When SrCuGe3 (I4mm) is calculated with vdW-DF-C09, the calculated energy band gap is 0.00 eV.

We ran r2SCAN on WAuSe4 (P2/m) and found that its formation energy from the elements is -0.15 eV/atom.

When Sc2Ni5RhB4 (Cmmm) is calculated with optB88-vdW, the formation energy from the elements is -0.51 eV/atom.

We ran GFN1-xTB (tight binding) on In2PAs (P3m1) and found that its lowest ω_opt(Γ) (< 0 if imaginary) is 20.34 1/cm.